First-principles data

compound, space group, system, theory, remark, enthalpy of formation [eV per atom]
Pd12AuGe3, P4/mmm, -, r2SCAN meta-GGA, -, -0.27
Ti2TaAl, "P4/mmm, #123", -, WC, -, -0.22
WHfS2Se2, "P3m1, #156", -, optB88-vdW, doubtful: it includes the strain energy of another functional's geometry, -1.05
TiCo4Ga3, Pmmm, -, r2SCAN meta-GGA, "doubtful: a missing or small moment may come from starting with too little spin, or none", -0.29
GeSn3TeSe3, Imma, Imma order with 50% unlike pairs, PET-OMAD-S (machine-learned potential), -, -0.32
Zr4SnTe10, "C2/m, #12", -, PET-OMat-S (machine-learned potential), doubtful: it includes the strain energy of another functional's geometry, -0.73
ZrTi3Ni4In2Sb2, "C2, #5", -, DFT (PBEsol), -, -0.55
PdSnBiSb, "Pm, #6", -, MACE-MPA-0 (machine-learned potential), doubtful: it relaxed to a cell whose proportions differ from the given one's by over 8%, -0.02